Calculated properties

Crystal; Symmetry; Case; Theory; Remark; Result
HfO2; Pca21; W on Hf's site, net spin 3 μB at charge -1 and 2 μB at charge -2; r2SCAN; "one charge is never the lowest (negative U); from an extrapolated curve; such values missed their lab check"; "Franck–Condon relaxation energy in charge state -2 after a vertical transition from charge state -1 1.13 eV; Huang-Rhys parameter for charge state -2, from the relaxed geometry of charge state -1 43"
gas-phase ion-pair formation e⁻ + Y(OH)(OiPr)2 → Y(OiPr)2⁺ + OH⁻ + e⁻; -; -; B2GP-PLYP-D3(BJ)//ωB97X-D3(BJ); not checked against measurements; thermochemical onset at 0 K 8.81 eV
calcium-doped Hf₀.₂₅Zr₀.₇₅O₂, monoclinic P21/c polymorph, 6.25% cation-site substitution, 3.12% of O sites vacant as compensation; -; zero stress, one Zr₂₃Hf₇Ca₂O₆₂ special quasirandom structure (SQS); HSE06 on r2SCAN+rVV10 geometries; not checked against measurements; relative energy (polar Pca2_1 phase = 0) -52.6 meV per formula unit
wurtzite gallium mononitride; -; Li-F pair (Li_Ga–Fᵢ), charge -1, atom: N with 1 F at 1.49 Å and 3 Ga at 1.95 to 1.99 Å, 1.5 Å from the defect; HSE06 ΔSCF on r2SCAN geometries; such values missed their lab check; EB(N 1s) − EB(N 1s, perfect crystal) 2.00 eV
Pca2_1 Hf₀.₅Zr₀.₅O₂ (001) slab in vacuum (6 cation layers); -; P along c, Hf and Zr ordered on alternate planes, 1×2 in-plane supercell, transfer of 1 O²⁻ per 53 Å² from the negative side to the positive side; r2SCAN+rVV10; "not checked against measurements; it may have no barrier to the lower form; only metastable"; "expansion (+) or contraction (−) of the 3–4 cation layer spacing relative to bulk (numbering starts at the face the polarization points toward) -1.0 %; expansion (+) or contraction (−) of the 4–5 cation layer spacing relative to bulk (numbering starts at the face the polarization points toward) 0.3 %"
hydroxylated monoclinic ZrO2(001), with 7.5 bridging OH per nm²; -; band of the antisymmetric C-H stretch of CH3 bonded to Si (6 modes per cell) at the reacting site after the step O-H* + SiMe3(NMe2) → O-SiMe3* + HNMe2, 1.1 nm² cell; PBEsol; "not checked against measurements; the product may have lower forms; rough, from few k-points"; in-plane IR intensity per cell (x + y) 37 km/mol
aqueous cleavage of the Si-Si bond of SiF-Si at a corner of a ten-atom cage cut from silicon and capped with H, as on a (111) face (a cluster model of silicon) by acid hydrolysis with H3O⁺; -; with 3 extra explicit water molecules and 1 M etchant, via an associative route; r2SCAN-D4/SMD//B3LYP-D4; "this method missed its lab check; rough, as its top isn't a saddle; a lower path may exist; probably too high, as the hydronium must stay beside the bond"; "ΔG‡(25 °C, largest rise from reactants or any earlier minimum) 162.3 kJ/mol; lg(k/s⁻¹) per bond from Eyring theory at 25 °C and c(etchant) = 1 mol/L -15.6"
bare hexagonal La₂O₃(0001) surface; -; "C atom (in C5H7O2; bonded to 3 H and C; one of 2 alike) of reacted acetylacetone (enol) (split into C5H7O2 (on La) and H (on O)), surface coverage 0.83 nm⁻²"; r2SCAN ΔSCF on r2SCAN+rVV10 geometries; "its lab check passed, but had no case like this; other products may be lower; a little less sure, as it converged slowly"; BE(C 1s) relative to E_vac of the surface prior to adsorption (single-line experimental calibration) 289.93 eV
bare TiN(100); -; one impact of a neutral 25 eV Kr atom, incident along the normal, aimed at a point 0.1 Å from the highest Ti atom, on a line that passes 0.10 Å from Ti 0.2 Å below the top and 0.10 Å from N 2.2 Å below the top, slab at 0 K; r2SCAN molecular dynamics; one trajectory, not a mean; "kinetic energy of the remaining atoms at the end of the simulation (399 fs) 3.95 eV; ΔPE at the last time step (399 fs) 4.43 eV; energy extracted by the damping forces emulating the rest of the solid over the whole 399 fs run 10.63 eV"
hydroxylated α-cristobalite SiO₂(101) (single silanols, 4.9 OH/nm²); -; "N atom (in a molecule with no bond to the surface; bonded to 2 C and Si; one of 2 alike) of intact adsorbed SiH(NMe2)3, surface coverage 0.61 nm⁻²"; HSE06 ΔSCF on r2SCAN+rVV10 geometries; not checked against measurements; N 1s core-level shift relative to N bonded to 2 C and Si in gas-phase SiH(NMe2)3 -0.02 eV
subsurface S migration toward the (0001) surface of Ti; -; S_sub → S_ads at 1.9 atoms nm⁻², minimum-energy sites, subsurface site taken within the first 2.15 Å; BEEF-vdW on rescaled rev-vdW-DF2 geometries; "not checked against measurements; magnetic, but relaxed without spin; a whole plane shifted sideways, so it may depend on the slab's size"; energy barrier for the entire pathway, neglecting zero-point vibrational energy 0.18 eV
reaction Ti(N(CH3)2)3Cp(g) + 11 AlH(CH3)2(g) → TiAl(s) + 10 Al(CH3)3(g) + 3 HCN(g) + 7/2 H2(g); -; -; r2SCAN+rVV10//rev-vdW-DF2; this method missed its lab check, putting depositions too far uphill; "electronic reaction energy ΔEr -0.56 eV; reaction free energy ΔG(T = 200 °C, pi = 1 bar for each gas) -3.90 eV; reaction free energy ΔG(T = 300 °C, pi = 1 bar for each gas) -4.58 eV; reaction free energy ΔG(T = 400 °C, pi = 1 bar for each gas) -5.26 eV"